Computed values

compound, space group, system, method, remark, result
SiC (silicon carbide), "F-43m, #216", "P_C at the Si core of the 90° Shockley partial dislocation, Burgers vector 1/6⟨112⟩, line along ⟨110⟩, glide plane (111), core structure: glide set, with the double-period reconstruction, one defect per 12.3 Å of line", r²SCAN, this method missed its lab check in Si, "E_b to the dislocation (q = +1, E_b > 0 attractive) 1.60 eV"
Si (silicon), "Fd-3m, #227", "Au interstitial at the 90° Shockley partial dislocation, Burgers vector 1/6⟨112⟩, line along ⟨110⟩, glide plane (111), core structure: glide set, with the single-period reconstruction, one defect per 15.4 Å of line", dielectric-dependent r2SCAN hybrid on r2SCAN geometries, "the same calculation in r2SCAN missed its lab check; the clean core has a lower form, which was corrected for", "E_b to the dislocation (q = +1, E_b > 0 attractive) 1.50 eV"
GaAs, F-43m, "Mn on Ga's site at the As core of the Lomer edge dislocation, Burgers vector 1/2⟨110⟩, line along ⟨110⟩, glide plane (001), core structure: 5/7 ring, one defect per 16.0 Å of line", HSE06 on r2SCAN geometries, "the same calculation in r2SCAN missed its lab check in Si; includes the potential of a charged line, which depends on the cell; the crystal between the cell's cores is strongly sheared", "segregation energy to the dislocation with E_F at VBM + 0.28 eV, sign chosen so that positive means attraction 1.13 eV; segregation energy to the dislocation with E_F at VBM + 0.69 eV, sign chosen so that positive means attraction 1.13 eV"